At the r2SCAN level, Ba₂MoO₃F₄ (Cc) shows a minimum Mo–O interatomic distance of 1.73 Å, a minimum Mo–F interatomic distance of 2.08 Å and a minimum Ba–F interatomic distance of 2.60 Å.

According to r2SCAN, YbRu₂P₂ (I4/mmm) has a phonon free energy at 50 K of 42 meV per atom, a phonon free energy at 100 K of 39 meV per atom, a phonon free energy at 200 K of 25 meV per atom, a phonon free energy at 298 K of 0.0 meV per atom, a phonon free energy at 600 K of -115 meV per atom and a phonon free energy at 1000 K of -326 meV per atom.